Calculated properties

monoclinic LuAs2P [Pm, monoclinic] by HSE06 (remark: doubtful: it includes the strain energy of another functional's geometry) => formation energy -0.78 eV/atom
WNi3Zn2 [P4/mmm] by r2SCAN-L => formation energy -0.15 eV/atom